First-principles data

Q: What does LDA give for a two-dimensional (2D) nanosheet of Sb2S3 (+2% uniaxial strain in its plane, at right angles to a shortest lattice vector, other dimensions held) (remark: doubtful: the k-points may have missed a band edge, or a crossing of bands)?
A: The hole effective mass (harmonic mean over directions) is 1.854 m0.

Task: estimate the MS2 result for AlNbO4 (P-4m2) (remark: doubtful: it includes the strain energy of another functional's geometry).
Answer: ΔEf -2.70 eV per atom